First-principles data

triclinic MgHgS₂ (P1), Cd substituting for Mg (site 1 of 2), substituted fraction x = 1/8 / PET-OMAD-S (machine-learned potential) / substitutional energy: 1.6 eV
Al2MnWO8 (Cmmm), (100) surface, 9.3 Å film / HISS (remark: doubtful: the result may owe much to the strain of another method's geometry) / E_vac − E_CBM: 6.5 eV
rhombohedral Cr₃N₂ (R3̄c), neutral C interstitial defect, 40-atom host supercell / r2SCAN (remark: doubtful: the average over energy may be far from the value at the Fermi level itself, and can even change the other way) / DOS within ~0.4 eV of EF: 0.934 states/eV per atom
cubic Fr₂TaCl₆(111) slab (Fm3̄m), film thickness 18.0 Å / HSEsol / theoretical band gap: 0.0 eV
orthorhombic MgSi₂O₅(001) slab (Cmcm), film thickness 9.6 Å / PBEsol / E_vac − E_CBM: 4.1 eV
hexagonal Ba₂Ag₂AsSb(112̄0) slab (P6̄m2), film thickness 7.0 Å / r²SCAN+D3(BJ)-ATM / ionization potential (IP): 3.7 eV
monoclinic CoPt₂Ge₄(110) slab (C2/m), film thickness 9.5 Å / r2SCAN / electron work function: 4.7 eV
orthorhombic Co₃Cu₅ (Fmmm) / r2SCAN / magnetic moment: 0.7 Bohr magnetons per atom
monoclinic HfTiS₄(001) slab (P2₁), film thickness 12.2 Å / HSE06 / theoretical band gap: 1.5 eV
tetragonal IrNiSn₄(101) slab (P4/mmm), film thickness 3.6 Å / HSE06 / electron work function: 4.1 eV
NaBi2TaO6 (R3), neutral Ta-on-Na antisite, 40-atom cell, from the pure elements / MACE-MPA-0 (machine-learned potential) / energy of formation: 1.2 eV
tetragonal Ti₂VCN₂ (I4/mmm), Ni substituting for vanadium, substituted fraction x = 1/5 / HSE06 (remark: doubtful) / substitutional energy: 3.1 eV
trigonal Pb₂CdSe₂Te(101̄0) slab (P3̄m1), film thickness 11.1 Å / HSE06 / surface formation energy: 0.3 J m-2
monoclinic CsRbAg₆Te₄ (C2/m) / LAK / theoretical band gap: 2.2 eV
tetragonal NbMn₄P₂(100) slab (P4₂/mnm), film thickness 16.7 Å / PBEsol (remark: doubtful) / mean nearest-neighbor separation: 2.292 angstrom / slab thickness d between the centres of the outermost atoms: 16.15 angstrom / minimum nearest-neighbour distance: 2.178 angstrom
LiAgCl2 (P-4m2), neutral Ag interstitial, 32-atom cell / r2SCAN / total magnetic moment per cell: 1 μ_B / maximum site-projected spin moment: 0.128 μ_B